{"formula": "Ti2CrN3 (titanium chromium nitride)", "sg": "C2/m, No. 12", "xc": "MACE-MPA-0 (machine-learned potential)", "shear modulus (Hill average) [GPa]": 123.8, "Young's modulus (Hill average) [GPa]": 316.8, "Poisson's ratio (Hill average)": 0.280}
{"formula": "Ag2Cu3Al8 intermetallic", "sg": "Cmmm, No. 65", "case": "(110) surface, slab thickness = 20.5 Å", "xc": "OFR2", "density of states within about 0.2 eV of the Fermi level [states/eV per atom]": 0.279}
{"formula": "Pt3Cu intermetallic", "sg": "R-3m, No. 166", "case": "(10-10) surface, slab thickness = 6.3 Å", "xc": "DFT-PBEsol", "surface energy [J/m2]": 2.11}
{"formula": "Pb3Sn2Se4Te", "sg": "R3m", "case": "(11-20) surface, 6.5 Å film", "xc": "r2SCAN+rVV10", "calculated smallest direct gap [eV]": 0.749}
{"formula": "ScCdMgLiTe4", "sg": "C2, No. 5", "xc": "hybrid DFT (HSE06)", "remark": "doubtful: it includes the strain energy of another functional's geometry", "energy of mixing from LiCd2ScTe4 and LiMg2ScTe4 in the I-42m structure [meV/atom]": 0.135}
{"formula": "ScCuSe2 (scandium copper selenide)", "sg": "P-3m1, No. 164", "xc": "DFT (r2SCAN)", "shear modulus (Hill average) [GPa]": 27.80, "Young's modulus (Hill average) [GPa]": 74.77, "elastic constant C11 [GPa]": 133.4, "elastic constant C12 [GPa]": 52.37, "elastic constant C13 [GPa]": 51.14, "elastic constant C33 [GPa]": 147.7}
{"formula": "Zr3Ti2NbSn2Pb", "sg": "Amm2", "xc": "PET-OMat-S (machine-learned potential)", "bulk modulus [GPa]": 112}
{"formula": "scheelite-type WCaO4", "case": "Mg replacing Ca (Mg_Ca), Mg doping level: 10%", "xc": "TASK", "calculated widest gap near the Fermi level [eV]": 5.220, "calculated gap between filled and empty levels [eV]": 5.220}
{"formula": "NaAg2Cl3 (sodium silver chloride)", "sg": "I4/mmm, No. 139", "case": "(001) surface, slab thickness = 16.4 Å", "xc": "DFT-PBEsol", "ionization energy [eV]": 5.57}
{"formula": "AlGeTe3", "case": "neutral Ge vacancy in a sheet, 40-atom cell", "xc": "DFT (LDA)", "remark": "doubtful", "net spin moment of the cell [μB]": 0.000}
{"formula": "Sr2AuN (strontium gold nitride)", "sg": "P21/m, No. 11", "case": "(110) surface, slab thickness = 8.9 Å", "xc": "HISS", "calculated smallest direct gap [eV]": 0.587}
{"formula": "AgAl3 intermetallic", "sg": "Pmmn, No. 59", "xc": "DFT-PBEsol", "volume [Å³/atom]": 16.2}
{"formula": "W2Nb2CN3", "sg": "P3m1, No. 156", "case": "Ti replacing Nb (Ti_Nb) (site 1 of 4), Ti doping level: 8.33%", "xc": "DFT (r2SCAN)", "lattice constant a [Å]": 2.919, "lattice constant c [Å]": 22.84, "mean distance from the doped site to its 6 nearest neighbours [Å]": 2.215, "change in volume per atom [%]": -0.488}
{"formula": "Fe2YBSi", "sg": "I4mm, No. 107", "case": "neutral B monovacancy (V_B), 25-atom supercell", "xc": "DFT (r2SCAN)", "mean outward shift of the defect site's first shell of neighbours [Å]": 0.058, "largest shift of a host atom [Å]": 0.176}
{"formula": "Li4SnO4 (lithium tin oxide)", "sg": "Cmcm, No. 63", "xc": "MACE-MPA-0 (machine-learned potential)", "bulk modulus [GPa]": 79}
{"formula": "Fe3Al", "sg": "P63/mmc", "case": "(0001) surface, 10.3 Å film", "xc": "MGGAC", "net magnetic moment [μB/atom]": 1.96}
{"formula": "Mn6Ge2P", "sg": "P-62m, No. 189", "xc": "PBEsol+DMFT", "largest lasting moment of a d shell in the paramagnet [μB]": 2.591, "largest instantaneous moment of a d shell [μB]": 2.979}
{"formula": "Ca2NiN2 (calcium nickel nitride)", "sg": "I4/mmm, No. 139", "xc": "DFT (r2SCAN)", "largest spin moment on one atom [μB]": 1.125}
{"formula": "MgCdZn6O8 (magnesium cadmium zinc oxide)", "sg": "P3m1, No. 156", "case": "neutral Zn monovacancy (V_Zn) (site 1 of 2), 32-atom cell, chemical potentials of the pure elements", "xc": "MACE-MPA-0 (machine-learned potential)", "formation energy [eV]": 4.45}
{"formula": "RuZr6TeSe", "sg": "P-6, No. 174", "xc": "DFT (LDA)", "calculated band gap [eV]": 0.00}
{"formula": "Cs4RuO4 (cesium ruthenium oxide)", "sg": "I4/m, No. 87", "case": "(100) surface, slab thickness = 17.0 Å", "xc": "r2SCAN+D3(BJ)", "remark": "not the ground state", "net magnetic moment [μB/atom]": 0.22}
{"formula": "Zr3Ir2NiZnAl2", "sg": "Cm", "case": "Ti substituting for Zr (site 1 of 2), 1 in 9", "xc": "DFT-PBEsol", "density of states within about 0.4 eV of the Fermi level [states/eV per atom]": 0.576}
{"formula": "VHf3NbC5 (vanadium hafnium niobium carbide)", "sg": "Imm2, No. 44", "xc": "rev-vdW-DF2", "density of states within about 0.2 eV of the Fermi level [states/eV per atom]": 0.309}
{"formula": "ScGe3 (scandium germanide)", "sg": "Cmcm, No. 63", "xc": "r2SCAN+SOC", "density of states within about 0.2 eV of the Fermi level [states/eV per atom]": 0.321}
{"formula": "NbMoO4 (niobium molybdenum oxide)", "sg": "I-4m2, No. 119", "case": "(100) surface, slab thickness = 7.9 Å", "xc": "DFT (r2SCAN)", "surface energy [J/m2]": 1.28}
{"formula": "Ba2PdCuN (barium palladium copper nitride)", "sg": "P4/mmm, No. 123", "case": "As replacing N (As_N), site fraction 1/6", "xc": "hybrid DFT (HSE06)", "substitution energy [eV]": -0.43}
{"formula": "Zn5MgS5Se", "sg": "P3m1, No. 156", "case": "neutral Se monovacancy (V_Se), 48-atom supercell", "xc": "hybrid DFT (HSE06)", "mean outward shift of the defect site's first shell of neighbours [Å]": -0.234, "largest shift of a host atom [Å]": 0.423}
{"formula": "CrPdAs (chromium palladium arsenide)", "sg": "Pnma, No. 62", "case": "(010) surface, slab thickness = 3.8 Å", "xc": "r2SCAN+rVV10", "work function [eV]": 4.69}
{"formula": "Ti3Co2Ga3 intermetallic", "sg": "P31m, No. 157", "case": "neutral antisite Ga on the Ti sublattice (Ga_Ti), 24-atom cell, chemical potentials of the pure elements", "xc": "hybrid DFT (HSE06)", "remark": "doubtful: it includes the strain energy of another functional's geometry", "formation energy [eV]": 1.48}
{"formula": "Ti3Nb3Al10 intermetallic", "sg": "Cmmm, No. 65", "case": "Ta replacing Nb (Ta_Nb) (next to 12 Al), site fraction 1/6", "xc": "r2SCAN+SOC", "remark": "doubtful: it includes the strain energy of another functional's geometry", "substitution energy [eV]": 0.48}
{"formula": "KNa2ScBr6 (potassium sodium scandium bromide)", "sg": "R3, No. 146", "xc": "DD-r2SCANH", "calculated widest gap near the Fermi level [eV]": 6.689, "calculated gap between filled and empty levels [eV]": 6.689}
{"formula": "alpha-Y2NCl3", "xc": "mBEEF", "remark": "doubtful: it includes the strain energy of another functional's geometry", "formation energy [eV/atom]": -2.45}